{"compound": "MoCo₃Ni₄", "space_group": "No. 139", "method": "EAM (force field)", "volume per atom [Å3/atom]": 11}
{"compound": "TiPdSi", "space_group": "No. 62", "method": "PET-OMat-S (machine-learned potential)", "volume per atom [Å3/atom]": 15}
{"compound": "CoMoAs2", "space_group": "P63/mmc", "method": "r2SCAN", "volume per atom [Å3/atom]": 15}
{"compound": "Ni₂SnSb", "space_group": "No. 38", "method": "PBEsol", "volume per atom [Å3/atom]": 16}
{"compound": "Rh₁₀SnPb", "space_group": "No. 65", "system": "2 + 2 superlattice", "method": "PBEsol", "volume per atom [Å3/atom]": 15}
{"compound": "PdPtZn2O4", "space_group": "R-3m", "system": "1 + 1 superlattice", "method": "PBEsol", "volume per atom [Å3/atom]": 11}
{"compound": "NbNiPd", "space_group": "No. 47", "system": "1 + 1 superlattice", "method": "r2SCAN", "volume per atom [Å3/atom]": 14}
{"compound": "CaYSeS", "space_group": "P4/mmm", "system": "1 + 1 superlattice", "method": "r2SCAN", "volume per atom [Å3/atom]": 23}
{"compound": "SrNi₂Ge", "space_group": "No. 166", "method": "PBEsol", "volume per atom [Å3/atom]": 19}
{"compound": "BSiGeAs", "space_group": "No. 81", "system": "2 + 2 superlattice", "method": "PET-MAD-S 1.6 (machine-learned potential)", "volume per atom [Å3/atom]": 17}
{"compound": "Ga₂Al₂PAs₃", "space_group": "No. 25", "method": "r2SCAN", "volume per atom [Å3/atom]": 22}
{"compound": "NaAgCd2In2S6", "space_group": "Pm", "system": "1 + 1 superlattice", "method": "PET-OMat-S (machine-learned potential)", "volume per atom [Å3/atom]": 26}
{"compound": "CdHgSeS", "space_group": "No. 160", "system": "1 + 1 superlattice", "method": "SCAN+rVV10", "volume per atom [Å3/atom]": 22}
{"compound": "PdRhAl₄", "space_group": "No. 129", "system": "2 + 2 superlattice", "method": "r2SCAN", "volume per atom [Å3/atom]": 17}
{"compound": "TaTiMn4B2", "space_group": "C2/m", "system": "2 + 2 superlattice", "method": "MACE-MPA-0 (machine-learned potential)", "volume per atom [Å3/atom]": 11}
{"compound": "Au₃InSb₂", "space_group": "No. 139", "method": "SevenNet-0 (machine-learned potential)", "remark": "doubtful: it relaxed to a cell whose proportions differ from the given one's by over 8%", "volume per atom [Å3/atom]": 24}